Simulation summary

Task: estimate the r2SCAN meta-GGA result for a Sn atom occupying a Pt lattice site (next to 2 Cu and 10 Pt) in cubic Pt$_7$Cu in Fm-3m, No. 225 (1 out of 28).
Answer: mean density of states in a window of roughly ±0.4 eV centred on E$_F$ 1.008 states/eV per atom

Task: estimate the r2SCAN meta-GGA result for the neutral O interstitial in orthorhombic Ti$_5$NbAl$_6$ in Immm, No. 71 (supercell size: 36 atoms).
Answer: mean density of states in a window of roughly ±0.4 eV centred on E$_F$ 0.678 states/eV per atom

Q: What does DFT (PBEsol) give for neutral Ti on the Mo site (next to 2 Co, 10 Mo and 2 Ti) in monoclinic TiMo$_6$Co in C2/m, No. 12 (supercell size: 24 atoms)?
A: The mean density of states in a window of roughly ±0.4 eV centred on E$_F$ is 0.913 states/eV per atom, the electron spin polarization in an energy window around E$_F$ is 0.13 %, the total spin magnetic moment of the cell is 4.895 μB and the maximum local spin moment is 1.330 μB.

Task: estimate the vdW-DF3-opt2 result for a neutral Se-site vacancy (next to 3 Pt) in trigonal TaPtS$_2$Se$_2$ in P3m1, No. 156 (supercell size: 24 atoms).
Answer: mean density of states in a window of roughly ±0.4 eV centred on E$_F$ 0.393 states/eV per atom